Computed values

At the r2SCAN-D4/SMD//B3LYP-D4 with no outer waters and a literature proton hydration energy level, the aqueous equilibrium [Sn(C2H7O7P2)(H2O)4]⁺ ⇌ [Sn(C2H6O7P2)(H2O)3] + H2O + H⁺ (ligand, in any protonation state: 1-hydroxyethane-1,1-diphosphonate) (remark: the same calculation in ωB97M-V/SMD missed its lab check; the method's mean absolute error on like measurements is 4.0 log units) shows a −log Ka at 25 °C of -4.2.
At the PBE0-D3(BJ) on r2SCAN+rVV10 geometries level, the reaction P=O + HCl → P(Cl)-OH of one molecule with one P=O bond in P2O5-SiO2 glass with an atomic ratio Si:P of 8:1 (model composition Si32P4O74) (one reacting P=O bond (1.45 Å, chosen for a low TS), attacked P center bonded to 4 O in all, the bond's O to 1 P) (remark: the glass is a bond-switching model) shows a calculated E_LUMO − E_HOMO at Γ for the starting cell without the molecule of 7.51 eV, a calculated cell bandgap at the Γ point with the molecule adjacent, prior to reaction of 7.29 eV and a calculated supercell band gap at Γ in the product state of 7.01 eV.
According to r2SCAN+rVV10, the band of the O-H stretch of OH bonded to Ga and In (one mode per cell) at the reacting site before the step O-H* + ZnEt2 → O-ZnEt* + C2H6 on amorphous InGaZnO4 with 6.9 OH per nm² (1.2 nm² cell) (remark: one small patch, and a learned potential made the glass) has an avg. bond length (stretching bonds) of 0.962 angstrom and a Cartesian interatomic force constant along the bond of 49.8 eV/Å².
At the r2SCAN+rVV10//rev-vdW-DF2 level, SiF2N(CH3)2 on ZrSi2(021) (axes c < a < b), Si termination (remark: the same calculation in rev-vdW-DF2 missed its lab check) shows a formation energy against CH4(g), NH3(g), SiH4(g), HF(g) and H2(g) of -2.37 eV.
According to DFT-r2SCAN, V_O–H complex near the a-La2O3/a-SiO2 interface (1.6 Å into the a-SiO2 from interface 1) (remark: one site in one model; the defect moves or rebonds away from this site; the passivant doesn't stay bonded at the defect; an unsure charge correction; its depth differs with its charge; not checked against measurements) has an energy required to remove the H atom to a free atom, with the Fermi level at the VBM of amorphous La2O3 of 5.22 eV and an energy required to remove the H atom to a free atom, with the Fermi level at midgap of amorphous La2O3 of 3.36 eV.
According to DFT-HSE06, V_O near the HfO2/Ge(001) interface (1.2 Å into the amorphous HfO2 from interface 1, the upper (001) face of Ge against HfO2, total charge +1, reaction: H in the O vacancy → the vacancy + H on a nearby anion) (remark: one path at one site in one model; the products have a lower arrangement; not checked against measurements) has a barrier height for the reverse reaction of 0.52 eV and an energy change of the reaction (products minus reactants) of -0.20 eV.
According to (RPA+rSE)@PBEsol//r2SCAN+rVV10, the reaction N(surface) + 3 HF(g) → 3 F(surface) + NH3(g) on AlN(0001) carrying 0.75 F per outermost Al atom, with 2.0 N/nm² each replaced by 3 F (cell area 1.00 nm²) (remark: not checked against measurements; a rebuilt layer, which a real surface needn't reach; the polar slab has an unscreened field) has an integral reaction energy at this coverage, averaged from zero coverage of -4.51 eV.
According to PBEsol on HSE06 geometries, the Sb(Si)–Au(Si) center in silicon (charge -1, spin 1/2, about Cs symmetry, nucleus: Si with 4 Si at 2.36 to 2.37 Å, 5.89 Å from the atom with the most spin, mean of 2 alike) (remark: the isotropic part lacks core polarization) has a ²⁹Si isotropic hyperfine coupling constant of -34.2 MHz and a b(²⁹Si) (A∥ = a + 2b) of -3.66 MHz.